Calculated properties

harmonic transition-state theory on rev-vdW-DF2 predicts that the reaction SiFI* → SiF* + I* on Si-terminated HfSi(210) (axes b < c < a) (remark: this method missed its lab check on barriers) has a log10 of the forward rate coefficient in s⁻¹ at 200 °C of 9.0, a log10 of the forward rate coefficient in s⁻¹ at 300 °C of 9.7, a log10 of the forward rate coefficient in s⁻¹ at 400 °C of 10.2 and a log10 of the site-normalized backward rate constant in s⁻¹ at unit coverages, 300 °C of 9.5. DD-r2SCAN predicts that P on Si's site next to a vacancy of N in beta-Si3N4 (P63/m) (on the N site with 3 Si neighbours at a mean 1.74 Å, net spin 1 μB at charge -1 and 0 μB at charge -2) (remark: one charge is never the lowest (negative U)) has a mass-weighted atomic displacement between the relaxed -1 and -2 charge states of 2.87 amu^½ Å and a maximum ionic displacement between the -1 and -2 charge states of 0.38 angstrom. transition-state theory with Eckart tunneling on CCSD(T)//ωB97X-D3(BJ) gives the gas-phase abstraction CrO2Cl2 + SiH3 → CrO2Cl + SiH3Cl (remark: not checked against measurements; overstated, as the saddle lies below the reactants; its basis overbinds saddles with such heavy atoms, so the barrier is probably too low) a log₁₀ of the rate coefficient in cm³ molecule⁻¹ s⁻¹ at 100 °C in the high-pressure limit of -14.5, a log₁₀ of the rate coefficient in cm³ molecule⁻¹ s⁻¹ at 200 °C in the high-pressure limit of -14.2, a log₁₀ of the rate coefficient in cm³ molecule⁻¹ s⁻¹ at 300 °C in the high-pressure limit of -13.9 and a log₁₀ of the rate coefficient in cm³ molecule⁻¹ s⁻¹ at 400 °C in the high-pressure limit of -13.7. DFT-r2SCAN gives an In atom (bonded to 5 O; 3.66 Å from the defect) at interstitial H (charge +1; as a hydroxyl; nearest metals In at 2.5 Å, Ga at 2.5 Å, Ga at 2.7 Å, Ga at 3.1 Å and Ga at 3.1 Å) in amorphous In-Ga oxide (In:Ga = 1:1) (remark: not checked against measurements; a learned potential made the glass; includes a lasting rearrangement of the glass; without the cell's charged background, about 0.2 eV higher per unit of positive charge; with the core hole its sign may differ) an initial-state In 1s core-level binding energy shift relative to the In average in the defect-free film of 0.53 eV and an In 1s BE shift (initial state only, same atom, defective minus pristine) of 0.13 eV. dielectric-dependent r2SCAN hybrid on r2SCAN geometries predicts that W_Si at the C core of the 90° Shockley partial dislocation in SiC (F-43m) (Burgers vector 1/6⟨112⟩, line along ⟨110⟩, glide plane (111), core structure: glide set, with the double-period reconstruction, one defect per 12.3 Å of line) (remark: the same calculation in r2SCAN missed its lab check in Si) has an E_b to the dislocation (E_b > 0 attractive), E_F at midgap, q_core = 0, q_bulk = +1 of 1.65 eV. RPBE on r2SCAN geometries gives one impact of a neutral 25 eV Ar atom on fluorinated monoclinic HfO2 ((-111) face) with 18.3 F per nm², after substitution of 2 F for O at 2.3 per nm² (incident along the surface normal, on a trajectory passing 1.32 Å from the F atom 1.0 Å above the top and 0.56 Å from the Hf atom 0.5 Å below the top, substrate at 0 K) (remark: not checked against measurements; one trajectory, not a mean; too near zero to tell its sign) an energy of the relaxed post-impact slab and all outgoing species at rest, relative to the initial slab plus the isolated projectile of -0.19 eV. DFT-r2SCAN predicts that an O atom (neighbours In at 2.12 Å (which has 6 O), In at 2.18 Å (6 O), In at 2.27 Å (6 O), In at 2.45 Å (6 O)) in amorphous In-Zn-O with In:Zn = 1:1 (quenched structure 5, no defects) (remark: not checked against measurements; a learned potential made the glass) has an initial-state O 1s core-level binding energy shift relative to the O average in the defect-free film of 0.31 eV. DFT-r2SCAN gives Mo on Si's site at the 90° Shockley partial in Si (Fd-3m) (Burgers vector 1/6⟨112⟩, line along ⟨110⟩, glide plane (111), core structure: glide set, with the single-period reconstruction, one defect per 15.4 Å of line) a nearest-neighbor distance of Mo in bulk, q = 0 of 2.45 angstrom, a Löwdin atomic charge on Mo in the bulk (q = 0) of 0.42 e, a Hirshfeld μ(Mo), bulk site, charge state 0 of 1.62 μB and a bulk defect relaxation volume (q = 0) of 5.9 Å^3. DFT-r2SCAN predicts that Ge migration by the vacancy mechanism in IrAl (Pm-3m) (on Al's site, paired with a vacancy of Al) (remark: not checked against measurements; the ideal crystal is unstable in this method; an upper bound; activation energies built on it missed their lab check) has an activation energy for migration in three dimensions of 2.58 eV and a peak energy of the highest impurity–vacancy exchange step, measured from the most strongly bound impurity–vacancy pair of 1.61 eV. DFT-r2SCAN predicts that one impact of a neutral 25 eV Ar atom on clean (100)-oriented aluminum surface (at normal incidence, aiming point 0.1 Å from the highest Al atom, line of incidence 0.10 Å from surface Al and 1.90 Å from Al at a depth of 2.1 Å, substrate at 0 K, when the force on the projectile peaks) (remark: not checked against measurements; one trajectory, not a mean) has a potential energy relative to the slab at rest and the projectile at infinity of 11.01 eV. ωB97X-D3(BJ) gives gaseous Mo(CO)5(PMe3)⁻ (doublet, in loosely held pieces, anion of: pentacarbonyl(trimethylphosphine)molybdenum) a ZPE correction of 4.198 eV. DFT-PBEsol gives diffusion of the pair of substitutional Sb and a vacancy on Si sites along the (211) twin boundary in C11b MoSi2 (remark: not checked against measurements) a ΔE_seg (reference: same defect in bulk MoSi2, negative = segregation favored) of -1.61 eV. DFT-r2SCAN predicts that Li on Ga's site next to N on O's site in β-Ga2O3 (C2/m) (charge +1, at a 3-fold site of O and a 4-fold site of Ga, C1 symmetry, local vibrational mode: the only one, mainly a stretch of O-N) (remark: its lab check passed, but had no case like this) has a harmonic ¹⁴N → ¹⁵N isotope shift for the defect N atom of -24.8 cm-1 and a harmonic isotopic shift on replacing ¹⁶O with ¹⁸O at a site 1.28 Å from the defect's N of -32.3 cm-1. r2SCAN + T-matrix predicts that F on O's site in wurtzite ZnO (P63mc) (charge +1) (remark: not checked against measurements; the defect's scattering is probably a little low; a charged defect's resonance can depend on the cell's size) has a f_res,min from the phonon scattering phase shifts, sharp or broad resonance of 5.6 THz. PBEsol at r2SCAN's lattice gives an Ag–Na defect pair (Ag_Cd–Na_Cd) in sphalerite-type CdTe (charge 0, Cs symmetry, local vibrational mode: the highest of 4 found about its light atoms) (remark: may lie within the host's longitudinal optical band) a harmonic wavenumber for a supercell of 64 lattice sites with single-k-point sampling of 159 cm-1. DFT-HSE06 gives substitutional W on an Zn site with added H near the amorphous HfO2/amorphous InGaZn4O7 interface (z = 0.3 Å into amorphous HfO2, with z = 0 at interface 1) (remark: one site in one model; its depth differs with its charge; this method missed its lab check) a one third of the trace of the 183W hyperfine tensor A, atom with the most spin, charge state +1 of -96.7 MHz.